DFT results

polar o-Hf₀.₅Zr₀.₅O₂ co-doped with cation-site La (6.25%) and anion-site F (3.12%), zero stress, single Hf₁₅Zr₁₅La₂O₆₂F₂ SQS, homogeneous polarization switching via the tetragonal phase
functional: r²SCAN
remark: the same calculation in r2SCAN+rVV10 missed its lab check; real films switch at far lower fields
intrinsic coercive field from the path's steepest slope (forward): 11.5 MV/cm
intrinsic coercive field from the path's steepest slope (backward): 10.5 MV/cm

gas-phase reaction InCl2(OtBu) → InCl2(OH) + Me2C=CH2
functional: r2SCAN-D4//PBE0-D3(BJ)
remark: not checked against measurements
reaction enthalpy at 298 K: 67.3 kJ/mol

adsorbate-free GaN(101̄0), reaction Zn(C2H5)2(g) → ZnC2H5* + C2H5* (dissociative adsorption; ZnC2H5 goes to the N atom and C2H5 to the Ga atom) at two bonded surface atoms (bare Ga and bare N), 1.32 nm² supercell
functional: r2SCAN+rVV10
length of the new Zn-N bond in the product: 1.86 Å
length of the new C-Ga bond in the product: 1.98 Å

gas-phase ion-pair formation e⁻ + Rh(EtCp)2 → Rh(EtCp)⁺ + EtCp⁻ + e⁻
functional: r2SCAN-D4//ωB97X-D3(BJ)
remark: not checked against measurements
thermochemical threshold energy at 0 K: 8.47 eV

gaseous MoI3⁺, triplet, cation of: molybdenum triiodide
functional: ωB97M-V//ωB97X-D3(BJ)
remark: the singlet is spin-contaminated, so the true gap may differ much
electronic energy of the singlet relative to the triplet: 0.25 eV

amorphous oxide of Ga and Zn in the atomic ratio 1:1, O atom (neighbours Ga at 1.86 Å (which has 4 O), Ga at 1.94 Å (3 O), Zn at 1.94 Å (4 O); 3.08 Å from the defect) at an O vacancy (charge 0; the missing O was bonded to 1 Ga and 2 Zn; nearest metals Ga at 1.4 Å, Zn at 1.6 Å, Zn at 2.2 Å, Ga at 3.1 Å and Ga at 3.5 Å)
functional: r²SCAN
remark: not checked against measurements; a learned potential made the glass; with the core hole its sign may differ
initial-state O 1s binding-energy shift (relative to its element's mean in the defect-free film): 0.03 eV
initial-state O 1s binding-energy shift (relative to the same atom without the defect): -0.42 eV

amorphous oxide of Ga and Zn in the atomic ratio 5:1, O atom (bonded to 3 Ga; 3.36 Å from the defect) at interstitial H (charge +1; as a hydroxyl; nearest metals Ga at 2.3 Å, Ga at 2.4 Å, Zn at 2.4 Å, Ga at 2.7 Å and Ga at 2.8 Å)
functional: r²SCAN
remark: not checked against measurements; a learned potential made the glass; without the cell's charged background, about 0.2 eV higher per unit of positive charge; with the core hole its sign may differ
initial-state O 1s binding-energy shift (relative to its element's mean in the defect-free film): 0.07 eV
initial-state O 1s binding-energy shift (relative to the same atom without the defect): -0.14 eV

amorphous Ta₂O₅ with 4.7 OH/nm², reaction [C4H9S]* + Hf(NMe2)4 → NMe2* + [C4H9S]Hf(NMe2)3 (Hf(NMe2)4 = tetrakis(dimethylamido)hafnium) at a full inhibitor layer of butanethiol (bound by BuSH + OH* → C4H9S* + H2O; 3.1 per nm²), surface cell area 1.27 nm²
functional: r2SCAN+rVV10
remark: not checked against measurements; one patch of a glass that a learned potential made; the slab has a lower form
reaction energy (from the separated reactants to the separated products): -0.12 eV